Formula & Space group & System & Functional & Mean density of states in a window of roughly ±0.4 eV centred on E$_F$ [states/eV per atom] \\
\hline
ScCu$_3$Ga$_2$ & P6$_3$/mmc, #194 & substitutional hafnium impurity at the scandium site (Hf$_{\mathrm{Sc}}$), substitution level 1/6 & r2SCAN+rVV10 & 0.333 \\